Simulation summary

Task: estimate the GGA-PBEsol result for Mn2SeTe in P-6m2.
Answer: largest local spin magnetic moment μ_spin 3.973 μB

Task: estimate the r²SCAN result for MnBa2O3F in P4/nmm, no. 129.
Answer: largest local spin magnetic moment μ_spin 3.730 μB

In experiments on unstrained FeBiO3 (R3c), the ordered moment is 3.8 μB (for Fe, approximate).
Q: What does HSE03 give for R-phase FeBiO3 (+1% [0001] uniaxial strain) (remark: not the ground state)?
A: The largest local spin magnetic moment μ_spin is 4.218 μB.

Task: estimate the PW91 result for RuAg in P4/mmm (remark: doubtful).
Answer: largest local spin magnetic moment μ_spin 0.404 μB